C2/c FeSiO3 clinopyroxene, (110) surface plane by r2SCAN+U (remark: with the H2O split) -> adsorption energy of H2O on a metal or metalloid ion -1.10 eV, adsorption energy of CO on a metal or metalloid ion less that of H2O 0.55 eV
Eu3PbO (space group Pm-3m, cubic), (110) surface plane by r²SCAN -> surface energy 0.81 J/m2
Nd2SiS5 (space group P2_1/c, monoclinic) by HSE06 (remark: 4f moments left out) -> magnetic moment 0.00 μB/atom
Heusler LiPd2Ge, (111) surface plane by r²SCAN -> surface energy 1.03 J/m2
BeThN (space group Cmcm, orthorhombic) by r²SCAN -> volume 15.1 Å³/atom
HfCuGe (space group Pnma, orthorhombic), (013) surface plane by r²SCAN -> surface energy 1.78 J/m2
NiAs-type NiPo by r²SCAN -> magnetic moment 0.00 μB/atom
Ti2NbSi (space group Cmcm, orthorhombic) by r²SCAN -> magnetic moment 0.00 μB/atom